Simulation summary

[PET-OMat-S (machine-learned potential)] Mg₃ZnSTe₃ [R3m]: heat of formation = -0.9 eV atom⁻¹
[mBEEF] B₅PAs₂Sb₂ [Imm2]: heat of formation = 0.1 eV atom⁻¹
[RPA@r²SCAN] LiTiZr2O6 [I4/m]: heat of formation = -2.9 eV atom⁻¹
[LDA] Au₅Bi [P2/m]: heat of formation = 0.1 eV atom⁻¹
[MS-B86bl] NaCl-type SnTe: heat of formation = -0.3 eV atom⁻¹ [measured: formation enthalpy -61 kJ/mol (cubic)]
[PBEsol] Hf₂Ti₄PdSb [Pm]: heat of formation = -0.4 eV atom⁻¹
[GAM] BaVBr₆ [R-3] (remark: doubtful: it relaxed to a cell whose proportions differ from the given one's by over 8%): heat of formation = -1.2 eV atom⁻¹
[r2SCAN] Hf₄CN [I-4m2]: heat of formation = -1.1 eV atom⁻¹
[r2SCAN] La₂Co₂PbGe₃Si₂ [Iba2]: heat of formation = -0.5 eV atom⁻¹
[r2SCAN] Al₄N₃P [Cm]: heat of formation = -1.2 eV atom⁻¹
[r2SCAN] Zn4Hg3Se3Te4 [R3m]: heat of formation = -0.4 eV atom⁻¹
[PBEsol] LiCd2GaSe4 [I-4]: heat of formation = -0.7 eV atom⁻¹
[r2SCAN] LiHfRhGe [F-43m]: heat of formation = -0.8 eV atom⁻¹
[LDA] BaSrZn₂Sn₂ [P-3m1] (remark: doubtful: it includes the strain energy of another functional's geometry): heat of formation = -0.5 eV atom⁻¹
[SG4] Ba₈Cu₃Au₃Zn₂ [P1] (remark: doubtful: it includes the strain energy of another functional's geometry): heat of formation = -0.2 eV atom⁻¹
[r2SCAN] Hg₃Zn₃Se₄Te₂ [P3m1]: heat of formation = -0.5 eV atom⁻¹